Simulation summary

- VZrHf2N4 (Pmm2, orthorhombic): DFT-PBEsol ΘD (elastic) 557.6 K
- Sn4Ge7Si (P3m1): DFT-PBEsol ΘD (elastic) 257.5 K
- AlAsO4 (P2/c, monoclinic): DFT-PBEsol ΘD (elastic) 841.5 K
- AgNiSc2 (P4/mmm, tetragonal): HSE12s ΘD (elastic) 321.1 K
- Zn2BaSi (R-3m, rhombohedral): DFT-PBEsol ΘD (elastic) 233.2 K
- Al2PdCuHf2 (C2/m, monoclinic): DFT-PBEsol ΘD (elastic) 371.7 K
- Ba4TeO3 (Pm-3m, cubic): PET-MAD-S 1.6 (machine-learned potential) ΘD (elastic) 270.9 K
- AlFrO2 (Fd-3m, cubic): DFT-PBEsol ΘD (elastic) 343.6 K
- Al2BaS2Se2 (Cccm, orthorhombic): DFT-PBEsol ΘD (elastic) 253.4 K
- In3BP4 (Amm2, orthorhombic): SG4 ΘD (elastic) 302.5 K
- Y2AuZn (P4/mmm): DFT-PBEsol ΘD (elastic) 250.8 K
- MgLuNO (P4/mmm, tetragonal): DFT-PBEsol ΘD (elastic) 578.8 K
- SnZnO3 (C2/m, monoclinic): DFT-PBEsol ΘD (elastic) 396.8 K
- Hg2AgAlTe4 (I-42m): DFT-r2SCAN ΘD (elastic) 160.2 K
- AlZnAsS (R3m, rhombohedral): DFT-PBEsol ΘD (elastic) 368.1 K
- Pb6CdTe7 (I4/mmm): DFT-PBEsol ΘD (elastic) 183.4 K
- ScInCu2O4 (P2/m, monoclinic): DFT-PBEsol ΘD (elastic) 376.7 K
- SnHfO4 (Cmmm, orthorhombic): DFT-r2SCAN ΘD (elastic) 517.9 K
- BaMg2AsBi (P3m1, trigonal): DFT-PBEsol ΘD (elastic) 242.9 K
- Ag2PdNiO4 (P2/m, monoclinic): DFT-HSE06 ΘD (elastic) 342.8 K
- Pb4MgS5 (Immm, orthorhombic): DFT-r2SCAN ΘD (elastic) 223.6 K
- Sc3SiTe2 (Immm, orthorhombic): DFT-PBEsol ΘD (elastic) 341.9 K
- Zn2IrAl (I-4m2, tetragonal): DFT-PBEsol ΘD (elastic) 381.5 K
- Ba5N2S2 (C2/m, monoclinic): SevenNet-0+D3(BJ) (machine-learned potential) ΘD (elastic) 183.2 K
- Cu2FeI4 (I-42m): MACE-MPA-0 (machine-learned potential) ΘD (elastic) 141.8 K
- Au2RhHf (P4/mmm, tetragonal): HISS ΘD (elastic) 233.9 K
- MgSr2Zn (P4/mmm): DFT-HSE06 ΘD (elastic) 198.0 K
- W2VS4 (C2/m, monoclinic): MACE-MPA-0 (machine-learned potential) ΘD (elastic) 387.9 K
- WV2Ge2Si4 (C222, orthorhombic): DFT-PBEsol ΘD (elastic) 614.5 K
- CaBa4Te5 (I4/mmm, tetragonal): DFT-PBEsol ΘD (elastic) 184.3 K
- CuGeSiP3 (Cm, monoclinic): DFT-PBEsol ΘD (elastic) 468.1 K
- Nb3Si5As (C2): HISS ΘD (elastic) 685.9 K